DFT results

## RhGe$_{4}$ [P3$_{1}$21], r2SCAN-optimized geometry
r2SCAN + Boltzmann transport with a constant relaxation time results
remark: this method missed its lab check on Hall coefficients for a constant mean free path; so anisotropic that a polycrystal's value can lie far from the mean
ordinary Hall coefficient for B ∥ a and ω$_{cτ}$ ≪ 1 at 295 K (R$_{H}$ < 0 for electrons): 11.3 ×10⁻¹⁰ m³/C
low-field ordinary Hall coeff. (295 K, B ∥ c, n-type negative): 24.0 ×10⁻¹⁰ m³/C
low-field ordinary Hall constant at 295 K, averaged over field directions (positive if hole-like): 15.5 ×10⁻¹⁰ m³/C

## antiperovskite Sc$_{3}$SnC, r2SCAN-optimized geometry
r2SCAN + Boltzmann transport with a constant mean free path results
remark: this method missed its lab check
weak-field ordinary Hall coefficient at 295 K: -3.87 ×10⁻¹⁰ m³/C

## Y$_{2}$CuGe$_{6}$ [Amm2], r2SCAN cell and atomic positions, with c > a > b
PBEsol + Boltzmann transport with a constant mean free path results
remark: the same calculation in r2SCAN missed its lab check
ordinary Hall coefficient for B ∥ a and ω$_{cτ}$ ≪ 1 at 295 K (R$_{H}$ < 0 for electrons): 4.14 ×10⁻¹⁰ m³/C
low-field ordinary Hall constant at 295 K for a field applied along the b direction (positive if hole-like): 10.1 ×10⁻¹⁰ m³/C
low-field ordinary Hall coeff. (295 K, B ∥ c, n-type negative): 6.47 ×10⁻¹⁰ m³/C
low-field ordinary Hall constant at 295 K, averaged over field directions (positive if hole-like): 6.92 ×10⁻¹⁰ m³/C

## Sr$_{2}$Nb$_{5}$O$_{9}$ [P4/mmm], r2SCAN-optimized geometry
PBEsol + Boltzmann transport with a constant mean free path results
remark: the same calculation in r2SCAN missed its lab check; so anisotropic that a polycrystal's value can lie far from the mean
ordinary Hall coefficient for B ∥ a and ω$_{cτ}$ ≪ 1 at 295 K (R$_{H}$ < 0 for electrons): -2.88 ×10⁻¹⁰ m³/C
low-field ordinary Hall coeff. (295 K, B ∥ c, n-type negative): -4.92 ×10⁻¹⁰ m³/C
low-field ordinary Hall constant at 295 K, averaged over field directions (positive if hole-like): -3.56 ×10⁻¹⁰ m³/C

## YGaI [P$\bar{3}$m1], r2SCAN-optimized geometry
LAK + Boltzmann transport with a constant relaxation time results
remark: the same calculation in r2SCAN missed its lab check on Hall coefficients for a constant mean free path; without dispersion, so weakly bound layers or chains may lie too far apart; so anisotropic that a polycrystal's value can lie far from the mean
ordinary Hall coefficient for B ∥ a and ω$_{cτ}$ ≪ 1 at 295 K (R$_{H}$ < 0 for electrons): 43.9 ×10⁻¹⁰ m³/C
low-field ordinary Hall coeff. (295 K, B ∥ c, n-type negative): -57.1 ×10⁻¹⁰ m³/C
low-field ordinary Hall constant at 295 K, averaged over field directions (positive if hole-like): 10.2 ×10⁻¹⁰ m³/C

## Ta6Zn7 [R-3m], r2SCAN structure
PBEsol + Boltzmann transport with a constant mean free path results
remark: the same calculation in r2SCAN missed its lab check
ordinary Hall coefficient for B ∥ a and ω$_{cτ}$ ≪ 1 at 295 K (R$_{H}$ < 0 for electrons): 1.66 ×10⁻¹⁰ m³/C
low-field ordinary Hall coeff. (295 K, B ∥ c, n-type negative): -25.9 ×10⁻¹⁰ m³/C
low-field ordinary Hall constant at 295 K, averaged over field directions (positive if hole-like): -7.54 ×10⁻¹⁰ m³/C

## BaAu$_{2}$In$_{2}$ [Pnma], r2SCAN cell and atomic positions, with c > a > b
HSE06 + Boltzmann transport with a constant relaxation time results
remark: the same calculation in r2SCAN missed its lab check on Hall coefficients for a constant mean free path; so anisotropic that a polycrystal's value can lie far from the mean
ordinary Hall coefficient for B ∥ a and ω$_{cτ}$ ≪ 1 at 295 K (R$_{H}$ < 0 for electrons): 2.89 ×10⁻¹⁰ m³/C
low-field ordinary Hall constant at 295 K for a field applied along the b direction (positive if hole-like): 7.51 ×10⁻¹⁰ m³/C
low-field ordinary Hall coeff. (295 K, B ∥ c, n-type negative): 4.76 ×10⁻¹⁰ m³/C
low-field ordinary Hall constant at 295 K, averaged over field directions (positive if hole-like): 5.05 ×10⁻¹⁰ m³/C

## C15 Al$_{2}$Lu, r2SCAN-optimized geometry
HSE06 + Boltzmann transport with a constant relaxation time results
remark: the same calculation in r2SCAN missed its lab check on Hall coefficients for a constant mean free path
weak-field ordinary Hall coefficient at 295 K: 3.75 ×10⁻¹⁰ m³/C